Simulation summary

transition-state theory on rev-vdW-DF2//r2SCAN+rVV10 run on a-Al₂O₃ (7.2 OH/nm²), reaction O-H* + Hf(NO3)4 → O-Hf(NO3)3* + HNO3, 1.11 nm² supercell, gas pressure 10 Pa (remark: this method missed its lab check on sticking probabilities; one patch of a glass that a learned potential made; other bonds change too; the slab has a lower form) finished: log10(k_−1/s⁻¹) for the reverse step at 250 °C = 10.6, log10 of the reaction probability per surface collision at 250 °C = 0.0
transition-state theory on rev-vdW-DF2//r2SCAN+rVV10 run on TiN(111), with a full layer of O in the places of the next N, and H on one O in three, reaction O-H* + MoCl5 → O-MoCl4* + HCl, 0.93 nm² cell, gas at 10 Pa (remark: this method missed its lab check on sticking probabilities; the saddle may be that of another motion) finished: log10(k_−1/s⁻¹) for the reverse step at 250 °C = 12.9, log10 of the reaction probability per surface collision at 250 °C = 0.0
transition-state theory on optB88-vdW//r2SCAN+rVV10 run on clean (110) facet of W, reaction HfCp2Me2 → Hf(C5H5)2Me* + Me* (HfCp2Me2 = bis(cyclopentadienyl)dimethylhafnium) at a full inhibitor layer of butanal (bound by butanal → C4H7O* + ½ H2; 4.0 per nm²), 1.48 nm² supercell, gas pressure 10 Pa (remark: not checked against measurements; a product has no bond to the surface, and might desorb; from a constrained structure, not a true saddle; other bonds change too; the inhibitors move aside, over an unknown barrier; the top may be a constrained point on the way into the layer; with estimated vibrations) finished: log10(k_−1/s⁻¹) for the reverse step at 250 °C = -1.1
transition-state theory on HSE06-D3(BJ)//r2SCAN+rVV10 run on a-Si₃N₄ with 4.3 NH₂/nm² and 4.3 NH/nm², reaction C7H5O2* + H* → PhCOOH at a full inhibitor layer of benzoic acid (bound by PhCOOH + NH2* → C7H5O2* + NH3; 4.3 per nm²), lateral cell area: 1.16 nm² (remark: r2SCAN+rVV10 missed its lab check on layers' densities and losses; its edge-sharing tetrahedra may be unusually reactive; one patch of a glass that a learned potential made; other bonds change too; the saddle may be that of another motion; the slab has a lower form) finished: log10(k_−1/s⁻¹) for the reverse step at 250 °C = 12.3
transition-state theory on rev-vdW-DF2//r2SCAN+rVV10 run on a-HfO₂ (6.7 OH/nm²), reaction [C6H5S]* + HfCl4 → Cl* + [C6H5S]HfCl3 at a full inhibitor layer of benzenethiol (bound by PhSH + OH* → C6H5S* + H2O; 4.2 per nm²), 1.19 nm² supercell, gas pressure 10 Pa (remark: not checked against measurements; in the adsorbed product the ligand only bridges to the surface; one patch of a glass that a learned potential made; other bonds change too; with estimated vibrations) finished: log10(k_−1/s⁻¹) for the reverse step at 250 °C = 4.2
transition-state theory on rev-vdW-DF2//r2SCAN+rVV10 run on clean (0001) facet of Ru, reaction HfCp(NMe2)3 → C11H22HfN3* + H* (by C-H scission; HfCp(NMe2)3 = (cyclopentadienyl)tris(dimethylamido)hafnium) at a full inhibitor layer of acetic acid (bound by AcOH → C2H3O2* + ½ H2; 7.6 per nm²), less one molecule per cell,, 1.57 nm² supercell, gas pressure 10 Pa (remark: not checked against measurements; a product has no bond to the surface, and might desorb; with estimated vibrations) finished: log10(k_−1/s⁻¹) for the reverse step at 250 °C = 8.4
transition-state theory on optB88-vdW//r2SCAN+rVV10 run on clean (111) facet of Cu, reaction Ru(chd)(CO)3 → RuC8H7O2* + H* + CO* (in which further bonds part too; Ru(chd)(CO)3 = tricarbonyl(1,3-cyclohexadiene)ruthenium), 0.88 nm² supercell, gas pressure 10 Pa (remark: r2SCAN+rVV10 missed its lab check on sticking probabilities; a lower, reacted state exists; other bonds change too; with estimated vibrations) finished: log10(k_−1/s⁻¹) for the reverse step at 250 °C = -0.2
transition-state theory on optB88-vdW//r2SCAN+rVV10 run on clean (110) facet of Mo, reaction Mo(CO)6 → Mo(CO)5* + CO* at a full inhibitor layer of 1,2,4-triazole (bound by triazole → C2H3N3*; 2.6 per nm²), 1.54 nm² supercell, gas pressure 10 Pa (remark: not checked against measurements; from a constrained structure, not a true saddle; other bonds change too; the inhibitors move aside, over an unknown barrier; the top may be a constrained point on the way into the layer; with estimated vibrations) finished: log10(k_−1/s⁻¹) for the reverse step at 250 °C = 0.7